Calculated properties

crystal	case	method	remark	result
amorphous InGaZnO_x (In/Ga/Zn molar ratio 5/1/6)	O atom (bonded to 3 In at 2.15 to 2.21 Å), quenched, defect-free, sample ID 4	LAK on r2SCAN geometries	such values missed their lab check; a learned potential made the glass	¹⁷O quadrupolar coupling constant C_Q 2.59 MHz
amorphous InGaZnO_x (In/Ga/Zn molar ratio 2/2/1)	O atom (bonded to 1 In, 1 Ga and 1 Zn; 2.52 Å from the defect) at interstitial H (charge -1; as H on metal; nearest metals Zn at 1.6 Å, In at 2.3 Å, In at 2.6 Å, Ga at 3.4 Å and In at 3.6 Å)	HSE06 on r2SCAN geometries	such values missed their lab check; a learned potential made the glass; usually not the lowest form at this charge	¹⁷O quadrupolar coupling constant C_Q 6.58 MHz
amorphous InGaO_x (In/Ga = 1/2)	O atom (bonded to 2 In and 2 Ga at 1.90 to 2.23 Å), quenched, defect-free, sample ID 1	HSE06 on r2SCAN geometries	such values missed their lab check; a learned potential made the glass	¹⁷O quadrupolar coupling constant C_Q -2.99 MHz
a-InGaZnO₄	O atom (bonded to 1 In, 1 Ga and 2 Zn at 1.84 to 2.14 Å), quenched, defect-free, sample ID 6	LAK on r2SCAN geometries	such values missed their lab check; a learned potential made the glass; the sign means little, as η is near 1	¹⁷O quadrupolar coupling constant C_Q 2.22 MHz
amorphous In-Ga-Zn oxide (In:Ga:Zn = 2:1:1)	O atom (bonded to 2 In and 2 Zn; 3.72 Å from the defect) at an O vacancy holding two H (charge +2; as one H on metal and a hydroxyl; the missing O was bonded to 4 In; nearest metals In at 2.0 Å, In at 2.3 Å, In at 2.4 Å, In at 2.7 Å and In at 3.6 Å)	DFT (r2SCAN)	such values missed their lab check; a learned potential made the glass	¹⁷O quadrupolar coupling constant C_Q -2.78 MHz; EFG asymmetry parameter η 0.42
amorphous InGaO_x (In/Ga = 1/1)	O atom (bonded to 4 In at 2.17 to 2.31 Å), quenched, defect-free, sample ID 4	HSE06 on r2SCAN geometries	such values missed their lab check; a learned potential made the glass	¹⁷O quadrupolar coupling constant C_Q -1.83 MHz
amorphous InGaZnO_x (In/Ga/Zn molar ratio 10/1/1)	O atom (bonded to 3 In and 1 Ga; 3.37 Å from the defect) at an O vacancy holding one H (charge -1; as H on metal; the missing O was bonded to 3 In and 1 Zn; nearest metals In at 1.7 Å, In at 2.0 Å, In at 2.3 Å, In at 3.5 Å and In at 3.9 Å)	LAK on r2SCAN geometries	such values missed their lab check; a learned potential made the glass; it may ionize in a larger cell; metals trap two of the electrons, and in HSE06 such forms are almost never as stable as charge +1	¹⁷O quadrupolar coupling constant C_Q 3.68 MHz
amorphous InGaZnO_x (In/Ga/Zn molar ratio 3/1/1)	O atom (bonded to 1 In, 1 Ga and 2 Zn; to 2 In, 1 Ga and 1 Zn without the defect; 2.19 Å from the defect) at an O vacancy (charge 0; the missing O was bonded to 2 In and 1 Zn; nearest metals In at 1.7 Å, Zn at 1.8 Å, In at 1.9 Å, In at 3.3 Å and Zn at 3.3 Å)	LAK on r2SCAN geometries	such values missed their lab check; a learned potential made the glass; it may ionize in a larger cell; includes a lasting rearrangement of the glass	¹⁷O quadrupolar coupling constant C_Q 2.04 MHz